DFT results

r²SCAN run on orthorhombic Mg5Au2 [Ibam, orthorhombic] finished: E_form = -0.5 eV atom⁻¹
r²SCAN+rVV10 run on tetragonal K2Ca2BiP [P4mm, tetragonal] finished: E_form = -0.9 eV atom⁻¹
r²SCAN run on Sr2AgAu6Al [C2/m] finished: E_form = -0.5 eV atom⁻¹
r²SCAN+rVV10 run on orthorhombic Na2BaBr4 [Cmcm, orthorhombic] finished: E_form = -2.1 eV atom⁻¹
r²SCAN run on trigonal La3In2Ga [P-3m1, trigonal] finished: E_form = -0.6 eV atom⁻¹
r²SCAN run on tetragonal Sc3Ni2Zn [P4/mmm, tetragonal] finished: E_form = -0.4 eV atom⁻¹
r²SCAN run on monoclinic Pd6Pt3Al [P21/m, monoclinic] finished: E_form = -0.3 eV atom⁻¹
r²SCAN run on monoclinic LaRh3Bi2 [P21/m, monoclinic] finished: E_form = -0.5 eV atom⁻¹
r²SCAN run on tetragonal SrRh2InSi [P4/nmm, tetragonal] finished: E_form = -0.8 eV atom⁻¹
r²SCAN run on hexagonal YTiC2 [P63/mmc, hexagonal] finished: E_form = -0.7 eV atom⁻¹
r²SCAN run on hexagonal TiIr3B4 [P63/m, hexagonal] finished: E_form = -0.5 eV atom⁻¹
r²SCAN run on YMg2Au4Sn [R-3m] finished: E_form = -0.6 eV atom⁻¹